First-principles data

Formula, System, Method, Remark, +2/+1 CTL referenced to the VBM of amorphous Al2O3 [eV]
missing O atom near the interface of amorphous Al2O3 with amorphous SiO2, "3-coordinated site (all Al) in amorphous Al2O3, 2.1 Å away from interface 1", TASK, one site in one model; a metastable level in HSE06; an unsure charge correction; a lower structure may be missing; the same calculation in HSE06 missed its lab check, 3.66